{"formula": "Cu3Si", "sg": "Pm-3m", "case": "(110) surface, ending in half a plane of CuSi over 2 Cu", "xc": "r2SCAN", "work function [eV]": 4.79}
{"formula": "monoclinic P2N6H10S", "sg": "P2_1/c, no. 14", "case": "N vacancy defect", "xc": "HSE06", "remark": "further charges may be stable", "(+/-) CTL above the VBM [eV]": 2.75, "(+/-) CTL below the CBM [eV]": 2.90}
{"formula": "orthorhombic LaCoB3O7", "sg": "Cmme, no. 67", "case": "(221) surface plane, terminated by 2 O over B", "xc": "r2SCAN+U", "mean in-plane tensile surface stress [N/m]": 1.3}
{"formula": "monoclinic Ga2O3", "case": "defect pair of Be at the Ga position and interstitial Li", "xc": "HSE06", "net spin moment at charge +1 [μB]": 1, "net spin moment at charge 0 [μB]": 0}
{"formula": "MgZn2S3", "sg": "Cmc21", "case": "(110) surface, ending in Zn2S2 over MgZnS2, from the bulk band edges", "xc": "r2SCAN", "IP [eV]": 6.58}
{"formula": "orthorhombic BaTe2", "sg": "Pnma, no. 62", "case": "(001) surface plane, terminated by Te over Ba, from the bulk band edges", "xc": "r2SCAN+rVV10", "IP [eV]": 3.99}
{"formula": "dolomite CaMg(CO3)2", "sg": "R-3", "case": "Pm on Ca's site, in the growth that favours it most", "xc": "r2SCAN with HSE06 band edges", "defect formation energy at the valence band maximum (q = +1) [eV]": -2.92, "defect formation energy at the valence band maximum (q = 0) [eV]": 2.34, "defect formation energy at the valence band maximum (q = -1) [eV]": 7.99, "defect formation energy at the valence band maximum (q = -2) [eV]": 14.62, "defect formation energy at the valence band maximum (q = -3) [eV]": 21.55}
{"formula": "SiC", "case": "Sb migration by the interstitial mechanism, 3C, charge +3", "xc": "HSE06", "remark": "r2SCAN's barrier changed by -0.59 eV from the smaller supercell to the larger, so it may not be converged in the cell's size; In r2SCAN a form with the displaced host atom further from the guest, or the host further rearranged, lies up to 0.5 eV below the lowest compact form; this method missed its lab check", "migration energy barrier for 3D percolation [eV]": 3.59}